Calculated properties

We ran DFT-r2SCAN on interstitial hydrogen near the interfaces of SiO2 on the polar basal faces of 4H-SiC (1.5 Å into the amorphous SiO2 from interface 2, the C face, (000-1), of 4H-SiC against SiO2, bonded to 2 O at charge +1, bonded to 1 O at charge -1) (remark: one site in one model; a metastable level in HSE06; the H stays a proton, with its electrons on the stack's own atoms; the same calculation in HSE06 missed its lab check) and found that its +1/0 trap level above the valence band edge of 4H-SiC is 1.57 eV.